| Crystal | Case | Theory | Remark | Core-level Zr 3d5/2 binding energy (from the vacuum level of the adsorbate-free surface, calibrated to one measured line) [eV] |
|---|---|---|---|---|
| bare monoclinic ZrO2(-111) | surface Zr atom (bonded to 6 O, and to Cl of the adsorbate; 1.3 Å below the adsorbate-free surface's top heavy atom; one of 4 alike) beside the adsorbed product of the step TiCl3* → TiCl2* + Cl* (earlier: TiCl4 dissociates at its bond to Cl), coverage 0.75 per nm² | PBEsol ΔSCF on r2SCAN+rVV10 geometries | its lab check passed, but had no case like this; its calibration, in a metal, may not carry over; the product may have lower forms; less sure for a transition metal in a compound | 186.59 |
| α-cristobalite SiO2(101) with 4.9 single silanols per nm² | Zr atom (in C13H17O4Zr; bonded to O and 6 C, and to O of the surface) of the adsorbed product of the step O-Zr(MeCp)2(OMe)* + O3 → O-Zr(MeCp)(OMe)(MeCpO3)* (earlier: Zr(MeCp)2Me(OMe) binds at O-H and loses Me as CH4), coverage 0.61 per nm² | HSE06 ΔSCF on r2SCAN+rVV10 geometries | its lab check passed, but had no case like this; its calibration, in a metal, may not carry over; the product may have lower forms; less sure for a transition metal in a compound | 187.12 |